Crystal & System & Functional & Remark & Result \\
\hline
bare molybdenum(110) & reaction HfCl4 → HfCl3* + Cl* at a full inhibitor layer of butanethiol (bound by BuSH → C4H9S* + ½ H2; 5.9 per nm²), lateral cell area: 1.54 nm² & rev-vdW-DF2//r2SCAN+rVV10 & not checked against measurements; the inhibitors move aside, over an unknown barrier; the top may be a constrained point on the way into the layer & E$_{TS}$ − E(separated reactants) 3.19 eV; ΔE$_{TS}$, inhibited minus uninhibited surface, each at its best site 6.03 eV \\
bare amorphous Al2O3 & reaction Hf(NEtMe)4 → Hf(NEtMe)3* + NEtMe* (Hf(NEtMe)4 = tetrakis(ethylmethylamido)hafnium), 1.11 nm² cell & r2SCAN+rVV10 & this method missed its lab check on barriers; an unconfirmed saddle; crowded by its periodic images; one patch of a glass that a learned potential made & E$_{TS}$ − E(separated reactants) -3.29 eV \\
a-HfO$_{2}$ with a surface OH coverage of 6.7 per nm² & reaction O-[C4H12NSi]* + HfCp(NMe2)3 → O-Hf(C5H5)(NMe2)2* + [C4H12NSi]NMe2 (HfCp(NMe2)3 = (cyclopentadienyl)tris(dimethylamido)hafnium) at a full inhibitor layer of bis(dimethylamino)dimethylsilane (bound by SiMe2(NMe2)2 + H* → SiC4H12N* + C2H7N; 1.7 per nm²), less one molecule per cell,, lateral cell area: 1.19 nm² & rev-vdW-DF2//r2SCAN+rVV10 & not checked against measurements; from a constrained structure, not a true saddle; one patch of a glass that a learned potential made & E$_{TS}$ − E(separated reactants) 0.77 eV; activation barrier relative to the adsorbed state 2.02 eV \\
bare ruthenium(0001) & reaction HfCp(NMe2)3 → C11H22HfN3* + H* (by C-H scission; HfCp(NMe2)3 = (cyclopentadienyl)tris(dimethylamido)hafnium) at a full inhibitor layer of 2,2,6,6-tetramethyl-3,5-heptanedione (enol) (bound by Hthd → C11H19O2* + ½ H2; 1.9 per nm²), lateral cell area: 1.57 nm² & r2SCAN+rVV10 & not checked against measurements & E$_{TS}$ − E(separated reactants) 1.43 eV; activation barrier relative to the adsorbed state 2.14 eV; ΔE$_{TS}$, inhibited minus uninhibited surface, each at its best site 4.49 eV \\
amorphous Si3N4 with 4.3 NH2 and 4.3 NH per nm² & reaction Mo(cht)(CO)3 → Mo(cht)(CO)2* + CO (Mo(cht)(CO)3 = tricarbonyl(cycloheptatriene)molybdenum) at a full inhibitor layer of acetic acid (bound by AcOH + NH2* → C2H3O2* + NH3; 4.3 per nm²), less one molecule per cell,, 1.16 nm² cell & r2SCAN+rVV10 & not checked against measurements; its edge-sharing tetrahedra may be unusually reactive; one patch of a glass that a learned potential made; the slab has a lower form & E$_{TS}$ − E(separated reactants) 0.81 eV; activation barrier relative to the adsorbed state 1.67 eV; ΔE$_{TS}$, inhibited minus uninhibited surface, each at its best site 0.24 eV; reaction energy from the separated reactants to the adsorbed products 0.67 eV; ΔE$_{r}$ for non-interacting reactants going to non-interacting products 0.88 eV \\
bare tungsten(110) & reaction AlMe2(OiPr) → AlC4H10O* + CH3* (AlMe2(OiPr) = isopropoxodimethylaluminium) at a full inhibitor layer of bis(dimethylamino)dimethylsilane (bound by SiMe2(NMe2)2 → SiC4H12N* + C2H6N*; 1.3 per nm²), less one molecule per cell,, lateral cell area: 1.48 nm² & rev-vdW-DF2//r2SCAN+rVV10 & not checked against measurements & E$_{TS}$ − E(separated reactants) -2.31 eV; activation barrier relative to the adsorbed state 0.02 eV; ΔE$_{TS}$, inhibited minus uninhibited surface, each at its best site 0.24 eV; reaction energy from the separated reactants to the adsorbed products -2.62 eV \\
clean TiN (100) facet & reaction Mo(cht)(CO)3 → Mo(cht)(CO)2* + CO* (Mo(cht)(CO)3 = tricarbonyl(cycloheptatriene)molybdenum), lateral cell area: 1.16 nm² & RPBE//r2SCAN+rVV10 & r2SCAN+rVV10 missed its lab check on barriers & E$_{TS}$ − E(separated reactants) 1.39 eV \\
bare copper(111) & reaction HfCp(NMe2)3 → Hf(C5H5)(NMe2)2* + NMe2* (HfCp(NMe2)3 = (cyclopentadienyl)tris(dimethylamido)hafnium) at a full inhibitor layer of hexafluoroacetylacetone (enol) (bound by Hhfac → C5HO2F6* + ½ H2; 2.7 per nm²), lateral cell area: 1.48 nm² & r2SCAN+rVV10 & not checked against measurements; from a constrained structure, not a true saddle; the inhibitors move aside, over an unknown barrier & E$_{TS}$ − E(separated reactants) 1.99 eV; activation barrier relative to the adsorbed state 2.67 eV; ΔE$_{TS}$, inhibited minus uninhibited surface, each at its best site 2.76 eV \\
a-SiO$_{2}$ with a surface OH coverage of 4.1 per nm² & reaction [C4H9O3P]H* + HfCp2Me2 → [C4H9O3P]Hf(C5H5)2Me* + CH4 (HfCp2Me2 = bis(cyclopentadienyl)dimethylhafnium) at a full inhibitor layer of butylphosphonic acid (bound by BuPO3H2 + OH* → PC4H10O3* + H2O; 3.4 per nm²), less one molecule per cell,, lateral cell area: 1.45 nm² & optB88-vdW//r2SCAN+rVV10 & not checked against measurements; one patch of a glass that a learned potential made; the slab has a lower form & E$_{TS}$ − E(separated reactants) -0.53 eV; activation barrier relative to the adsorbed state 0.61 eV; reaction energy from the separated reactants to the adsorbed products -3.29 eV; ΔE$_{r}$ for non-interacting reactants going to non-interacting products -2.89 eV \\
amorphous Si$_{40}$O$_{70}$ (SiOₓ, x = 1.75) & reaction Si-O + H2O → Si-OH + H-O of one molecule with one Si-O bond, 3 typical bonds, averaged & r2SCAN on r2SCAN+rVV10 geometries & barely checked against measurements; the glass is a bond-switching model; probably about 0.2 eV too low, to judge by coupled cluster on molecules; a higher saddle may lie on the way; at some sites a higher saddle may lie on the way & transition state energy E$_{TS}$ (referenced to the free gas and pristine glass) 1.49 eV; E$_{act}$ with respect to the molecule's most favorable state next to the bond 1.82 eV \\
amorphous sp²-bonded BN & reaction B-N + NH3 → B-NH2 + H-N of one molecule with one B-N bond, at one 1.51 Å bond picked for a low transition state and for a low product, with the attacked B bonded to 3 N, and the leaving N to 3 B at angles of 105° and 135° to the bond & PBE0-D3(BJ) on r2SCAN+rVV10 geometries & barely checked against measurements; the glass is a bond-switching model; probably about 0.2 eV too low, to judge by coupled cluster on molecules; the highest of 2 saddles & transition state energy E$_{TS}$ (referenced to the free gas and pristine glass) -0.65 eV \\
amorphous SiCN:H with a hydrogen content of 39 at.% (simulation cell Si$_{36}$N$_{22}$C$_{28}$H$_{54}$) & reaction Si-CH3 + HCl → Si-Cl + CH4 of one molecule with one Si-CH3 bond, a single 1.87 Å bond, picked for its low TS energy, between the attacked Si (bound to 1 N, 3 C) and the leaving C (bound to 3 H, 1 Si, angles to the bond 111°, 111°, 112°) & r2SCAN on r2SCAN+rVV10 geometries & barely checked against measurements; the glass is a bond-switching model; probably about 0.2 eV too low, to judge by coupled cluster on molecules; the highest of 2 saddles; a higher saddle may lie on the way & transition state energy E$_{TS}$ (referenced to the free gas and pristine glass) 0.84 eV; E$_{act}$ with respect to the molecule's most favorable state next to the bond 0.86 eV \\